Rb2Li5TlCo6W4O22 (space group P3) by r2SCAN+U -> net magnetization 0.0 μB/atom
NaNi4O8 (space group Cmcm) by r²SCAN -> B_0 66 GPa